First-principles data

| Compound | Symmetry | Case | Method | Remark | Result |
|---|---|---|---|---|---|
| monoclinic O2Zr | - | nickel incorporated on the zirconium sublattice (Ni_Zr), charge -1, spin 1/2, about C1 symmetry, nucleus: O with 2 Zr at 2.01 to 2.09 Å and 1 Ni at 2.18 Å, 2.18 Å from the atom with the most spin | HSE | - | a_iso(¹⁷O) -51.6 MHz; axial component of the ¹⁷O hyperfine tensor, (A∥ − A_iso)/2 -11.1 MHz; ¹⁷O quadrupole coupling constant -2.15 MHz; quadrupole asymmetry parameter 0.23; local spin population from Voronoi analysis 0.064 electrons; PAW-sphere s spin population of the atom 0.006 electrons |
| β-Si3N4(0001) functionalized with NH2 at 6.0/nm² and NH at 6.0/nm² | - | band of the Si-N stretch of NH bonded to Hf and Si (one mode per cell) at the reacting site after the step N-Hf(NH2)(NMe2)2* + NH3 → N-Hf(NH2)2(NMe2)* + HNMe2 (earlier: Hf(NMe2)4 binds at N-H and loses NMe2 as HNMe2, then NH3 replaces the grafted group's NMe2 with NH2, releasing HNMe2), cell covering 1.5 square nanometres | rev-vdW-DF2 | such values missed their lab check in r2SCAN+rVV10; the product may have lower forms | harmonic wavenumber 891 cm^-1 |
| surface reaction CH3NH2* → CH3* + NH2* on η2 CuAl(001) (Al/Cu termination, b < c < a setting) | - | - | r²SCAN+rVV10//rev-vdW-DF2 | not checked against measurements | energy change of the surface reaction, each species adsorbed on its own -0.90 eV |
| α-cristobalite SiO2(101) slab bearing 4.9 single silanols (≡Si-OH) per square nanometer of surface | - | band of the torsion of OH bonded to Si (one mode per cell) at the reacting site after the step O-HfBr3* + NH3 → O-HfBr2(NH2)* + HBr (earlier: HfBr4 binds at O-H and loses Br as HBr), cell covering 1.6 square nanometres | GGA-PBEsol | not checked against measurements; another conformer than in r2SCAN+rVV10; the product may have lower forms | infrared intensity I⊥ (per cell, field perpendicular to the surface plane) 1.4 km/mol |
| MoN (molybdenum nitride) | Pnma | one O atom captured by the N monovacancy, oxygen with 6 Mo and 3 N in its coordination shell | r²SCAN+rVV10 on rescaled r²SCAN geometries | not checked against measurements; the lowest interstitial has a host atom off its site, which may take a high barrier to reach; in the undisturbed crystal it would dissolve less, bind to vacancies much more strongly and perhaps move faster | binding energy Eb between the vacancy and the O interstitial (zero-point vibrations omitted, positive if binding is favourable) 4.54 eV; O–vacancy binding energy (relative to interstitial O, positive for attraction, with r2SCAN ZPE correction) 4.54 eV |
| Zn_Hf near the a-HfO2/a-InGaZnO4 interface | - | site 0.5 Å deep on the a-HfO2 side of interface 2, coordinated by 8 O, EF = E_VBM(a-InGaZnO4), μ_Zn and μ_Hf from bulk hcp Zn and hcp Hf | HSE | one site in one model; includes a wider rearrangement of the stack; not converged with the cell's size; a hybrid's energy for a metal is a doubtful reference; not checked against measurements | formation energy, charge state +2 6.58 eV; formation energy, charge state +1 8.12 eV |
| rhombohedral AlF3 | - | calcium incorporated on the aluminum sublattice (Ca_Al) | r²SCAN | - | Bader charge of the Ca atom in charge state -1 1.67 e |
| H interstitial in amorphous In-W-O (In:W = 14:1) | - | site-averaged | HSE | a learned potential made the glass; not checked against measurements; in r2SCAN it would probably ionise first at most sites | minimum one-step diffusion barrier for H hopping between metal neighbors in the -1 charge state 0.93 eV |
| polar orthorhombic (Pca21) Hf0.5Zr0.5O2 with K on 6.25% of the cation sites and compensating vacancies on 4.69% of the O sites | - | 0 GPa, Hf15Zr15K2O61 quasirandom supercell, single configuration, single domain, 1-axis on the long axis, 3-axis on the polarization vector as defined from cubic fluorite | GGA-PBEsol | not checked against measurements; a more distorted form of the stress-free polar phase is lower | stiffness tensor element c11 336 GPa; stiffness tensor element c22 312 GPa; stiffness tensor element c33 319 GPa; stiffness tensor element c23 110 GPa; stiffness tensor element c13 108 GPa; stiffness tensor element c12 131 GPa |
| Cu | Fm-3m | periodically ordered alloy containing 1 Al_Cu per 16 Cu lattice sites, neutral Cu15Al cell of space group Im-3m, uniaxial tension along [110], other stress components relaxed | r²SCAN | - | strain perpendicular to both the pulling direction and [001] at 8.1% axial extension 2.3 %; strain perpendicular to both the pulling direction and [001] at 8.8% axial extension 2.6 %; strain perpendicular to both the pulling direction and [001] at 10% axial extension 3.6 % |
| cubic gallium phosphide | - | technetium on the gallium site, charge -1, spin 1/2, about C3v symmetry, nucleus: Tc with 4 P at 2.29 to 2.33 Å, part of the defect and with the most spin | HSE | - | local spin population from Voronoi analysis 0.557 electrons; PAW-sphere s spin population of the atom 0.003 electrons; p contribution to the site's PAW-sphere spin magnetisation 0.016 electrons; Nd↑ − Nd↓ in the atom's PAW sphere 0.409 electrons; f component of the site's PAW-sphere spin magnetisation -0.001 electrons |
| polar orthorhombic (Pca21) ZrO2 with Sr on 3.12% of the cation sites and Mo on 3.12% of the cation sites | - | stress-free, one quasi-random Zr30SrMoO64 cell, uniform polarization reversal through the tetragonal structure | HSE06 on r²SCAN+rVV10 geometries | not checked against measurements | ferroelectric switching energy barrier 20.6 meV per formula unit |
| Hf0.5Zr0.5O2, tetragonal, S.G. P42/nmc, cation sites 9.38% Ga and 9.38% P | - | fully relaxed, single Hf13Zr13Ga3P3O64 SQS | HSE | not checked against measurements; the tetragonal cell is distorted, and is tetragonal only on average | calculated VBM–CBM gap (counting any defect levels) 5.46 eV |
| InGaZnO4 | P2/m | Al on Ga's site next to Li on Zn's site, with its cations ordered, net spin 2 μB at charge +1 and 1 μB at charge 0 | HISS + one-dimensional multiphonon theory with HSE06 coupling | the pair isn't bound at some charges; the carrier changes its orbital on the way; from an extrapolated curve; other routes probably dominate; such values missed their lab check badly, and real capture can be far faster | direct non-radiative multiphonon capture cross-section for electrons at room temperature, defect initially in charge state +1 1.8e-23 cm² |
| H interstitial defect in the vicinity of the orthorhombic Hf0.5Zr0.5O2(100)/a-SiO2 interface | - | depth of 6.4 Å in amorphous SiO2 from interface 1, 1 O neighbor(s) in charge state +1, 1 Si neighbor(s) in charge state -1 | TASK | one site in one model; shallow levels aren't counted; its depth differs with its charge | favoured charge state with the Fermi level at the valence band edge of orthorhombic Hf0.5Zr0.5O2 1 e; most stable charge state for EF at the conduction band minimum of orthorhombic Hf0.5Zr0.5O2 -1 e |
| A-type La2O3 | - | aluminum–germanium complex (Al_La–Ge_La), charge 0, spin 1/2, about C1 symmetry, nucleus: La with 7 O at 2.34 to 2.76 Å, 3.8 Å from the atom with the most spin, mean of 2 alike | PBEsol on HSE06 geometries | this charge is never the stable one | local spin population from Voronoi analysis 0.007 electrons |
| (Mg, Sb) co-doped rutile TiO2 with 2 Mg and 4 Sb on Ti sites in 12 formula units | - | lowest arrangement found, stress-free, space group Pmmn, the ideal rutile cell's axes a ≤ b | GGA-PBEsol | the same calculation in r2SCAN+rVV10 missed its lab check; undoped rutile TiO2 comes out much too soft | soft-mode frequency (E ∥ a) 49 cm^-1; soft-mode frequency along the b axis 49 cm^-1; soft-mode frequency along the c axis 166 cm^-1; soft-mode fraction of the ionic dielectric constant along a 0.32; soft-mode share of the b-axis lattice permittivity 0.32; soft-mode fraction of the ionic dielectric tensor component ε_ion,cc 0.16 |
| interstitial F in amorphous In-Ga-Zn oxide (In:Ga:Zn = 1:1:4) | - | - | r²SCAN | a learned potential made the glass; not checked against measurements; a lower hop is often missed; one hop doesn't show how mobile it is | σ(Ea) over sites, lowest single hop of F, q = -1 0.32 eV |
| the second transition state in the aqueous cleavage of the Si-O bond of Si(NH2)2(OH)-OSiH3 (a cluster model of silicon oxynitride) by OH⁻ with N(CH3)4⁺ | - | 3 further explicit waters, etchant at 1 mol/L, its parts already together, associative path; at this point: Si-O breaks | B3LYP-D4/C-PCM | - | r(Si–O_leaving) 2.399 angstrom; modulus of the imaginary frequency ωi 153 cm^-1 |
| excess W atom in non-crystalline LaAlO3 | - | charge state +3, ground-state site in each structural model, averaged over models | r²SCAN | this method missed its lab check; a learned potential made the glass | nearest-neighbor distance of W 1.85 angstrom |
| amorphous indium-zinc oxide (1:3 In:Zn) | - | O atom (bonded to 1 In and 3 Zn; 3.44 Å from the defect) at an O vacancy (charge 0; the missing O was bonded to 1 In and 3 Zn; nearest metals Zn at 1.8 Å, Zn at 1.9 Å, In at 2.2 Å, Zn at 2.8 Å and Zn at 3.4 Å) | LAK on r²SCAN geometries | such values missed their lab check; a learned potential made the glass | ¹⁷O quadrupole coupling constant (C_Q) 0.90 MHz |
| the aqueous equilibrium [Mn(C6H4O2)(H2O)4] + C6H4O2²⁻ ⇌ [Mn(C6H4O2)2(H2O)]²⁻ + 3 H2O | - | ligand, in any protonation state: catecholate | LC-ωPBE-D3(BJ)/SMD//B3LYP-D4 with no outer waters | the same calculation in ωB97M-V/SMD missed its lab check; the method's mean absolute error on like measurements is 10.4 log units | lg K for complex formation at 25 °C 17.7 |
| CH3N(CH)CH3 adsorbate on D0₂₃-type ZrAl3(110), Al termination | - | - | optB88-vdW//rev-vdW-DF2 | the same calculation in rev-vdW-DF2 missed its lab check | formation energy referenced to gas-phase CH4, NH3 and H2 2.60 eV |
| Sc,Mo-codoped polar orthorhombic HfO2 (Pca2₁) with 6.25% Sc and 3.12% Mo on the cation sites | - | fully relaxed, single Hf29Sc2MoO64 SQS | HSE | not checked against measurements | calculated VBM–CBM gap (counting any defect levels) 3.37 eV |